La5Ir2B6 in R-3m / r²SCAN (remark: the magnetic order is undecided) / net magnetization 0.04 Bohr magnetons per atom
monoclinic Ti(SeO3)2 in P21/c, no. 14 / DD-r²SCANH with spin-orbit coupling / DD-r2SCANH minimum direct gap minus fundamental gap 0.19 eV
tetragonal Be5PtTe6 in P-4m2, no. 115, temperature: 300 / Boltzmann equation in r²SCAN / orientationally averaged κ_lat at 300 K from r2SCAN 23.4 W/(m K) / minimum over directions of the lattice thermal conductivity κl at 300 K from r2SCAN Boltzmann transport 7.21 W/(m K) / κL anisotropy (max/min) at 300 K from the r²SCAN phonon BTE 4.37 / mean phonon Γ/ω at 300 K (r2SCAN BTE) 0.27 % / wave-like tunneling fraction of the lattice thermal conductivity at 300 K from the Boltzmann transport equation with r2SCAN 0.65 %
tetragonal InPS4 in I-4, no. 82 / r²SCAN / formation energy -0.49 eV per atom
trigonal TbReCo in P3m1, no. 156 / r²SCAN / ρ_calc 13.05 g/cc / energy relative to the most stable decomposition products 67 meV atom⁻¹ / DOS at the Fermi level 0.74 per eV per atom
orthorhombic Ge3SiO8 in Immm, no. 71, carriers: electrons / a thermal average over PBEsol's bands (fitted to HSE06's) / electron conductivity mass m*c from the HSE06 band structure 0.320 m_e
Y4Ta16Bi4Sb5O4 in Cmmm / r²SCAN+rVV10 / formation energy -0.84 eV per atom
orthorhombic LiNi3 in Imm2, no. 44 / r²SCAN / formation energy 0.01 eV per atom